Simulation summary

transition-state theory on rev-vdW-DF2//r2SCAN+rVV10 predicts that the reaction O-H* + HfCp(OMe)3 → O-Hf(OMe)3* + CpH (HfCp(OMe)3 = (cyclopentadienyl)trimethoxohafnium) at a full inhibitor layer of aniline (bound by aniline + OH* → C6H6N* + H2O; 4.2 per nm²), less one molecule per cell, on amorphous HfO2 with 6.7 OH/nm² (1.19 nm² cell, gas at 10 Pa) (remark: not checked against measurements; a higher saddle may lie on the way; one patch of a glass that a learned potential made; the top may be a constrained point on the way into the layer; with estimated vibrations) has a log10(net TOF / s⁻¹) at 150 °C, without competing reactions of -11.3, a log10(net TOF / s⁻¹) at 250 °C, without competing reactions of -10.9 and a log10(net TOF / s⁻¹) at 350 °C, without competing reactions of -10.6.
transition-state theory on optB88-vdW//r2SCAN+rVV10 gives the reaction [C6H3N3]H* + RuO4 → [C6H3N3]ORuO2(OH)* at a full inhibitor layer of benzotriazole (bound by benzotriazole → C6H4N3* + ½ H2; 5.0 per nm²), less one molecule per cell, on pristine TiN(100) (1.78 nm² cell, gas at 10 Pa) (remark: not checked against measurements; the adsorbed precursor is ionized, so this holds only at about one per cell; with estimated vibrations) a log10(net TOF / s⁻¹) at 250 °C, without competing reactions of -3.4.
transition-state theory on HSE06-D3(BJ)//r2SCAN+rVV10 gives the reaction Mo(NMe2)3* + H2 → MoH(NMe2)2* + HNMe2 on methylated amorphous SiO2 (a model of SiOCH), with 2.8 Si-CH3 and 1.4 OH per nm², carrying the product of O-H* + Mo(NMe2)4 → O-Mo(NMe2)3* + HNMe2 (1.45 nm² cell, gas at 10 Pa) (remark: not checked against measurements; a bond of the adsorbed molecule is much longer than in the gas; a structure isn't fully relaxed; one patch of a glass that a learned potential made; the reference surface isn't in its lowest form; the reference surface relaxed to a lower form; the slab may have a lower form) a log10(net TOF / s⁻¹) at 150 °C, without competing reactions of -10.7, a log10(net TOF / s⁻¹) at 250 °C, without competing reactions of -8.3, a log10(net TOF / s⁻¹) at 350 °C, without competing reactions of -6.6 and a log10(net TOF / s⁻¹) at 450 °C, without competing reactions of -5.5.
transition-state theory on rev-vdW-DF2//r2SCAN+rVV10 gives the reaction HfCp(NMe2)3 → C11H22HfN3* + H* (by C-H scission; HfCp(NMe2)3 = (cyclopentadienyl)tris(dimethylamido)hafnium) at a full inhibitor layer of thiophene (bound by thiophene → C4H3S* + ½ H2; 4.7 per nm²) on bare Cu(111) (1.48 nm² cell, gas at 10 Pa) (remark: not checked against measurements; a product has no bond to the surface, and might desorb; assumes that the H is carried off; with estimated vibrations) a log10(net TOF / s⁻¹) at 150 °C, without competing reactions of -19.7, a log10(net TOF / s⁻¹) at 250 °C, without competing reactions of -16.4 and a log10(net TOF / s⁻¹) at 350 °C, without competing reactions of -14.2.